Calculated properties

Compound, Space group, Case, Functional, Remark, Result
tetragonal Ca4MgGa3, "P4/mmm, tetragonal", -, HSE06, -, mean density of states in a window of roughly ±0.4 eV centred on E_F 0.380 states/eV per atom
SrPdSn3, I4mm, "neutral Sn vacancy (9-fold site), 25-atom cell", TASK, -, mean density of states in a window of roughly ±0.4 eV centred on E_F 0.321 states/eV per atom
tetragonal Ta2MoAlN2, "P4/nmm, tetragonal", "neutral v_{Ta} (site 1 of 2), supercell of 48 atoms", PBEsol, -, mean density of states in a window of roughly ±0.4 eV centred on E_F 0.328 states/eV per atom
La2Pd4Ge3As, P4mm, "neutral As-on-Ge antisite (site 3 of 3), 30-atom cell", HSE06, -, mean density of states in a window of roughly ±0.4 eV centred on E_F 0.358 states/eV per atom
monoclinic FeCoP4, "P2/m, monoclinic", "neutral v_{Fe}, supercell of 24 atoms", PBEsol, -, mean density of states in a window of roughly ±0.4 eV centred on E_F 0.274 states/eV per atom; electron spin polarization in an energy window around E_F 1.66 %; net magnetic moment of the simulation cell (spin only) 0.299 μ_B; largest on-site spin moment 0.115 μ_B
Nb3Ir, Pm-3n, "Sb substituting for Ir, 25% Sb", SOGGA11, -, mean density of states in a window of roughly ±0.4 eV centred on E_F 0.951 states/eV per atom
tetragonal YScSe2, "P4/mmm, tetragonal", "neutral Sc_{Se} (next to 4 Sc and 2 Y), supercell of 32 atoms", r2SCAN, -, mean density of states in a window of roughly ±0.4 eV centred on E_F 0.591 states/eV per atom
tetragonal YbMn2Ge2, "I4/mmm, tetragonal", -, PBEsol, "doubtful: the average over energy may be far from the value at the Fermi level itself, and can even change the other way", mean density of states in a window of roughly ±0.4 eV centred on E_F 2.507 states/eV per atom; electron spin polarization in an energy window around E_F -8.80 %
hexagonal NbCo2, "P63/mmc, hexagonal", -, HSE06, -, mean density of states in a window of roughly ±0.4 eV centred on E_F 0.485 states/eV per atom; electron spin polarization in an energy window around E_F -8.24 %; largest on-site spin moment 2.063 μ_B
cubic metallic silver, "Fm-3m, cubic", "Nb_{Ag}, site fraction 1/27", BLYP, doubtful, mean density of states in a window of roughly ±0.4 eV centred on E_F 0.467 states/eV per atom
Nb10Si7, P-31m, -, HSEsol, -, mean density of states in a window of roughly ±0.4 eV centred on E_F 0.393 states/eV per atom
tetragonal MnNiN2, "I-42d, tetragonal", "Fe_{Ni}, site fraction 1/8", PBEsol, -, mean density of states in a window of roughly ±0.4 eV centred on E_F 0.689 states/eV per atom